Simulation summary

Within r2SCAN+rVV10, ordered Ba0.5Sr0.5Cl2 (No. 166) is found to have an electron effective mass mn* (density of states) of 2.0 m_0, a CB effective density of states at 300 K of 6.8e+19 cm⁻³, an energy offset of the second conduction band from the first of 0.49 eV, an effective mass (holes) of 1.4 m_0, a valence-band density-of-states effective mass of 4.5 m_0 and a valence band effective density of states Nv at 300 K of 2.4e+20 cm⁻³.

Within r²SCAN, PdZr3 (No. 63) is found to have a V/N of 21.2 A^3/atom.

Within r2SCAN+U+rVV10, Cl8RbTi2 (No. 2) is found to have a modulus of the titanium nuclear quadrupole coupling e²Qq/h of 21.8 MHz and a max. NQR freq. (Ti) of 4.48 MHz.

Within r2SCAN shifted to the HSE06 gap, InO4V-V is found to have a zero-frequency electronic refractive index of 2.42, a high-frequency dielectric constant of 5.85, a n at 589 nm of 2.57, a long-wavelength Δn of 0.187, a birefringence at 589 nm of 0.234 and a νd of 12.

Y5HfN6 (C2/m) was studied in r²SCAN, where its elastic stiffness C46 equals 2.5 GPa.

Within HSE06, Ca2O6OsZn (No. 14) is found to have a theoretical band-gap energy of 0.90 eV.

Within r²SCAN, GaInScZr (No. 99) is found to have a DOS(EF) of 0.70 per eV per atom.

K2NaO4Pa (No. 10) was studied in r2SCAN shifted to the HSE06 gap, where its optical absorption edge at 1 μm⁻¹ (direct transitions only) equals 5.82 eV, its theoretical absorption onset relative to the band gap equals 0.78 eV, its optical absorption edge at 10 μm⁻¹ (direct transitions only) equals 6.20 eV, its direct contribution to the absorption coefficient at 589 nm equals 0.00 per μm and its limiting efficiency of a 0.5-micrometre-thick solar cell based on the direct absorption spectrum equals 0.0 %.

Within r2SCAN+rVV10, CuHfKSe2Te (No. 11) is found to have an avg. Bader charge (K) of 0.81 e, an avg. Bader charge (Cu) of 0.20 e, an avg. Bader charge (Hf) of 2.03 e, an avg. Bader charge (Te) of -0.74 e and an avg. Bader charge (Se) of -1.15 e.

antiperovskite Mn3NPd was studied in r²SCAN, where its normalized volume derivative of the magnetic moment, (V/M)(dM/dV) equals 0.66 and its bulk modulus −V(∂P/∂V) equals 136 GPa.

AgMnPd6 (No. 123) was studied in r²SCAN, where its avg. Bader charge (Mn) equals 0.99 e, its avg. Bader charge (Pd) equals -0.19 e and its avg. Bader charge (Ag) equals 0.15 e.

C10H10K2O8S2 (No. 14) was studied in r2SCAN+rVV10, where its elastic stiffness C46 equals 3.3 GPa.

Within r²SCAN, CuLaZn (No. 187) is found to have a modulus of the copper nuclear quadrupole coupling e²Qq/h of 41.6 MHz, a max. NQR freq. (Cu) of 20.8 MHz, a zz component of the Zn electric-field-gradient tensor in its principal axis system of 8.30 ×10²¹ V/m², a Zn quadrupolar asymmetry parameter ηQ of 0.00, a modulus of the zinc nuclear quadrupole coupling e²Qq/h of 24.5 MHz and a max. NQR freq. (Zn) of 7.34 MHz.

Within r²SCAN, FrH4In (No. 141) is found to have an E_form of -0.13 eV/atom.

Ge2NSr2Tc2 (No. 12) was studied in r²SCAN, where its dip position in the reflection spectrum equals 460 nm and its reflectance at the dip equals 42 %.

Within r²SCAN, ordered Ba0.5Sr0.5Ge (No. 26) is found to have a lightness in the CIE L*a*b* color space of 71, a redness (a*) of 4, a CIELAB b* of -3 and a C* value in CIELAB color space of 5.

C3H5N9O3 (No. 4) was studied in r2SCAN+rVV10, where its shear elastic modulus equals 11.3 GPa, its Young's modulus E equals 28.8 GPa, its negative ratio of transverse to axial strain equals 0.27, its crystallographic density Dx equals 1.87 g/cm3, its bulk modulus −V(∂P/∂V) equals 20.3 GPa and its universal anisotropy index (5G_V/GR + KV/KR − 6) equals 1.7.

Within r²SCAN, Au2MgY3 (No. 123) is found to have a shear elastic modulus of 26.7 GPa, a Young's modulus E of 70.2 GPa, a negative ratio of transverse to axial strain of 0.32, a crystallographic density Dx of 7.70 g/cm3, a bulk modulus −V(∂P/∂V) of 60.7 GPa and a universal anisotropy index (5G_V/GR + KV/KR − 6) of 0.99.

BaFO2Sc (No. 123) was studied in r²SCAN, where its V/N equals 14.4 A^3/atom.

Within r²SCAN, Mg2O3Zn (No. 9) is found to have an elastic stiffness C44 of 40.4 GPa, an elastic stiffness C55 of 41.2 GPa, an elastic stiffness C66 of 59.8 GPa, an elastic stiffness C15 of 26.6 GPa, an elastic stiffness C25 of -27.4 GPa and an elastic stiffness C35 of -0.6 GPa.

Within r²SCAN, Pt2CdSi (Pmmn) is found to have a real part ε1 of the complex permittivity for 633 nm light of -1.6 and an imaginary part of the dielectric function at 633 nm of 15.

Within r2SCAN with spin–orbit coupling, CaCl9Cs3Hg2 (No. 164) is found to have a spin-orbit-induced spin splitting in the valence band of 0.00 meV, an α (VB spin splitting) of 0.00 eV Å, an energy separation of the spin-split conduction bands of 0.00 meV and a linear spin-splitting coefficient of the conduction band of 0.00 eV Å.

Within r²SCAN, ZrTaCo2Ir2Zn2 (P-4m2) is found to have a theoretical band-gap energy of 0.00 eV.

Within r2SCAN+rVV10 shifted to the HSE06 gap, AgBr6K2Tl3 (No. 12) is found to have a zero-frequency electronic refractive index of 2.00, a high-frequency dielectric constant of 3.99, a n at 589 nm of 2.07, a long-wavelength Δn of 0.046, a birefringence at 589 nm of 0.057 and a νd of 18.